NaTaN2 in R-3m, (0001) biaxial strain, ε = +3% by LDA -> average volume per atom 12.0 Å³ per atom
Ba2TiVS6 in P-3m1 by GGA-PBEsol -> unit-cell parameter a 6.661 Å, cell length c 5.574 Å, volumetric mass density 4.386 g/cc, ⟨dNN⟩ 2.562 Å, shortest center-to-vertex distance in the Ba coordination polyhedron 3.331 Å, distance from barium to the furthest atom in its first coordination sphere 3.421 Å